Simulation summary

When Na3CoSc3O8 in R-3m is calculated with r2SCAN+U, the E$_{f}$ is -2.72 eV atom⁻¹. When Hf$_{2}$Mn in P$\bar{3}$m1, No. 164 is calculated with DFT-r2SCAN, the E$_{f}$ is 0.09 eV atom⁻¹. We ran DFT-r2SCAN on LaCo$_{3}$B$_{2}$ in P6/mmm, No. 191 and found that its E$_{f}$ is -0.27 eV atom⁻¹. When TlReO$_{4}$ in P2$_{1}$/c, No. 14 is calculated with DFT-r2SCAN, the E$_{f}$ is -1.66 eV atom⁻¹. When CsBaBiCl$_{6}$ in P$\bar{3}$1c, No. 163 is calculated with r2SCAN+rVV10, the E$_{f}$ is -2.04 eV atom⁻¹. We ran DFT-r2SCAN on W$_{3}$Al in Cmmm, No. 65 and found that its E$_{f}$ is 0.00 eV atom⁻¹. When Sc$_{3}$IrIn$_{3}$Si$_{2}$ in P$\bar{6}$2m, No. 189 is calculated with DFT-r2SCAN, the E$_{f}$ is -0.64 eV atom⁻¹. We ran DFT-r2SCAN on MnRhCuZn in I$\bar{4}$m2, No. 119 and found that its E$_{f}$ is -0.33 eV atom⁻¹. We ran DFT-r2SCAN on Sr$_{4}$AgZn in P4/mmm, No. 123 and found that its E$_{f}$ is -0.14 eV atom⁻¹. When Na$_{3}$InCr$_{2}$O$_{6}$ in C2/m, No. 12 is calculated with r2SCAN+U, the E$_{f}$ is -2.13 eV atom⁻¹. We ran DFT-r2SCAN on Ti$_{2}$FeIr in P4/mmm, No. 123 and found that its E$_{f}$ is -0.64 eV atom⁻¹. We ran DFT-r2SCAN on MgTi2Ni3 in P4/mmm and found that its E$_{f}$ is -0.33 eV atom⁻¹.